At the PBE0-D3(BJ) on r²SCAN+rVV10 geometries level, the reaction Si-O + HF → Si-F + H-O of one molecule with one Si-O bond in a-CaMgSi₂O₆ (attack at Si with 4 O nearest neighbors, breaking a typical 1.67 Å bond to O, which has 2 Si and 1 Ca neighbors and bond angles of 88° and 111° with that bond) (remark: not checked against measurements; a learned potential made the glass; other bonds change too; the search is unsure in glasses with a metal) shows an energy of the unreacted molecule adjacent to the bond vs. the isolated molecule and guest-free glass of -0.70 eV.
At the G0W0@ωB97X-D3(BJ)//ωB97X-D3(BJ) level, gaseous RhClBr2 (name: dibromochlororhodium) (remark: not checked against measurements; a ground state's spin is unsure) shows an electron binding energy of occupied level 1, numbered downward from the highest with degenerate levels taken together of 9.8 eV, an electron binding energy of occupied level 2, numbered downward from the highest with degenerate levels taken together of 10.1 eV, an electron binding energy of occupied level 3, numbered downward from the highest with degenerate levels taken together of 10.7 eV, an electron binding energy of occupied level 4, numbered downward from the highest with degenerate levels taken together of 11.4 eV, an electron binding energy of occupied level 5, numbered downward from the highest with degenerate levels taken together of 11.5 eV and an electron binding energy of occupied level 6, numbered downward from the highest with degenerate levels taken together of 12.7 eV.
According to PBEsol ΔSCF on r²SCAN+rVV10 geometries, a surface O atom (bonded to H, and to Si of the adsorbate; donating an H bond to O; 0.2 Å above the adsorbate-free surface's top heavy atom) beside reacted SiHCl3 (split into Cl3HOSi (with OH from the slab, with no bond to the surface) and H (on Ge)) on Ge(100)-(2×1), with one OH and one H on each dimer, and every OH on the same side of the row (coverage 0.78 per nm²) (remark: its lab check passed, but had no case like this; other products may be lower) has an O 1s core ionization energy (relative to the vacuum level of the surface with no adsorbate, calibrated using one experimental peak) of 536.87 eV.
At the ωB97X-D3(BJ) level, the protolysis reaction Ti(CH₃)Cl₃(g) + (CH₃)₂NNH₂(g) → Ti(CH₃N(CH₃)NH)(CH₃)Cl₂(g) + HCl(g) shows an entropy of activation at 298 K and 1 bar (singlet pathway, from separated reactants) of -193.9 J/(mol K) and a zero-point energy of the singlet transition state relative to the separated reactants of 1.2 kJ/mol.